{"formula": "BeNaAgSiSe4", "sg": "I-4", "xc": "HSE", "remark": "doubtful: the cell and its end members may not have kept one structure", "mixing energy relative to BeAg₂SiSe₄ and BeNa₂SiSe₄ in the I4̄ structure [meV atom⁻¹]": 19.56}